First-principles data

With PBE+D3, we obtain for indium gallium selenide (In3GaSe4) (space group P3m1) a conduction-band effective mass of 0.07 m₀.

Calculations on yttrium tantalate (YTaO4) (space group Cmmm) with GGA-PBEsol (remark: doubtful) yield a conduction-band effective mass of 0.85 m₀.

With GGA-PBEsol, we obtain for Be2C (space group Fm-3m) (-0.75% uniaxial strain along [111]) a conduction-band effective mass of 0.30 m₀.

Calculations on a sheet of InGaSSe (+1% biaxial strain in its plane) with GGA-PBEsol yield a conduction-band effective mass of 0.20 m₀.

With GGA-PBE, we obtain for hafnium zirconium titanium sulfide (Hf2ZrTiS8) (space group P-42m) (pressure: 5 GPa) a conduction-band effective mass of 0.20 m₀.

Calculations on Bi4PO4I (space group C2/m) with GGA-PBEsol (remark: doubtful: the gap is so narrow that the bands may be inverted) yield a conduction-band effective mass of 0.13 m₀.

With PBE+D3, we obtain for In2PI (space group R3m) (pressure: 2 GPa) a conduction-band effective mass of 0.35 m₀.

With GGA-PBEsol, we obtain for CaCl2 (space group P42/mnm) a conduction-band effective mass of 0.92 m₀.

Calculations on Ba2ZrTiO6 (space group Amm2) with GLLB-SC yield a conduction-band effective mass of 2.90 m₀.

With LDA, we obtain for an atomically thin sheet of HfSeTe (remark: doubtful: the gap is so narrow that the bands may be inverted) a conduction-band effective mass of 0.35 m₀.

With mBJ, we obtain for InAlO3 (space group R-3) a conduction-band effective mass of 0.37 m₀.

With GLLB-SC, we obtain for Ga4Al2P3Sb3 (space group P-4m2) (-1.2% [110] uniaxial strain) a conduction-band effective mass of 0.09 m₀.

Calculations on perovskite potassium tantalate (-1.5% [111] uniaxial strain) with rVV10 (remark: doubtful: the result may have an error that comes from the set-up or the analysis) yield a conduction-band effective mass of 0.42 m₀. As measured, unstrained KTaO3 (perovskite, Pm-3m) has an electron mass of 0.8 m_e (density-of-states, Seebeck coefficient).

Calculations on In3Ga2Al2P7 (space group R3m) (+2.4% biaxial strain in the (10-10) plane) with LDA yield a conduction-band effective mass of 0.10 m₀.

Calculations on BaPbHfZrO6 (space group Pmmm) (+1% uniaxial strain along [010]) with r²SCAN (remark: doubtful) yield a conduction-band effective mass of 0.70 m₀.

Calculations on GaSc2BN4 (space group Pm) with GGA-PBEsol yield a conduction-band effective mass of 0.79 m₀.

With GGA-PBE, we obtain for BiSbTe3 (space group Cc) (remark: doubtful: the gap is so narrow that the bands may be inverted) a conduction-band effective mass of 0.32 m₀.

With PBE+D3(BJ), we obtain for HfSSe (space group R3m) (+2% [1-100] uniaxial strain) a conduction-band effective mass of 0.27 m₀.

With GGA-PBEsol, we obtain for lead tin titanium sulfide (Pb2SnTiS6) (space group Amm2) a conduction-band effective mass of 1.11 m₀.

Calculations on InAl2GaPAs3 (space group Pm) ((001) plane strained biaxially by +1%) with RPBE (remark: doubtful) yield a conduction-band effective mass of 0.10 m₀.

With r²SCAN+D4, we obtain for indium aluminum nitride (In3AlN4) (space group Pm) ((100) plane strained biaxially by -1.5%) a conduction-band effective mass of 0.11 m₀.

With r²SCAN, we obtain for ζ-niobium pentoxide (-0.8% [010] uniaxial strain) a conduction-band effective mass of 1.23 m₀. In experiments on unstrained Nb2O5 (phase not stated), the electron mass is 3 m_e (density-of-states).

With AM05, we obtain for cesium silver tantalum sulfide (Cs2AgTaS4) (space group Fddd) (+1.5% [100] uniaxial strain) a conduction-band effective mass of 2.73 m₀.

Calculations on barium hexafluorostannate (BaSnF6) (space group R-3) with revPBE yield a conduction-band effective mass of 0.81 m₀.

With WC, we obtain for yttrium indium aluminum nitride (YInAlN3) (space group P3m1) ((0001) plane strained biaxially by -1%) a conduction-band effective mass of 0.43 m₀.

Calculations on montroydite (mercuric oxide) with PBE+D3(BJ) (remark: doubtful) yield a conduction-band effective mass of 1.25 m₀.

With r²SCAN, we obtain for matlockite-type CaFCl ((100) plane strained biaxially by +1.2%) a conduction-band effective mass of 0.66 m₀.

Calculations on barium strontium hafnium oxide (BaSrHf2O6) (space group Amm2) with GGA-PBE yield a conduction-band effective mass of 0.58 m₀.

Calculations on K3InCl6 (space group Fm-3m) (at 3 GPa) with r²SCAN yield a conduction-band effective mass of 0.50 m₀.

Calculations on Sr2AlSbO6 (space group Fm-3m) (at 15 GPa) with GGA-PBE yield a conduction-band effective mass of 0.33 m₀.

With LDA, we obtain for SbAlO3 (space group P4mm) a conduction-band effective mass of 0.32 m₀.

Calculations on BaCaSn2O6 (space group P4/mmm) with r²SCAN yield a conduction-band effective mass of 0.22 m₀.